KOsO2F2 (I4/mcm, no. 140) by r2SCAN+rVV10 -> density 5.72 g/cm³, energy above competing phases -4 meV/atom, cohesive energy 4.81 eV/atom, states at Fermi level 0.23 per eV per atom
CuFeO(AsO4) (C2/c) by r2SCAN+rVV10 -> density 5.03 g/cm³, cohesive energy 4.60 eV/atom
rubidium gold oxide RbAuO (I4/mmm, no. 139) by rev-vdW-DF2 -> density 6.89 g/cm³, energy above competing phases -44 meV/atom
lithium neodymium selenide LiNdSe2 (I41/amd, no. 141) by r2SCAN+rVV10 -> density 5.12 g/cm³, energy above competing phases 21 meV/atom
potassium cadmium chloride K2CdCl4 (Cmmm, no. 65) by r2SCAN+rVV10 -> density 2.46 g/cm³, energy above competing phases 43 meV/atom, cohesive energy 3.12 eV/atom
K2Mn2OSe2 (I4/mmm, no. 139) by r2SCAN+rVV10 -> density 4.07 g/cm³, energy above competing phases 62 meV/atom, cohesive energy 3.84 eV/atom
(H3O)Sr(HSO4)(SO4) (P-1, no. 2) by r2SCAN+rVV10 -> density 2.88 g/cm³, energy above competing phases 25 meV/atom, cohesive energy 4.36 eV/atom
lanthanum tantalum oxide LaTaO4 (Cmcm, no. 63) by GGA-PBE -> density 7.27 g/cm³, energy above competing phases 29 meV/atom, cohesive energy 7.35 eV/atom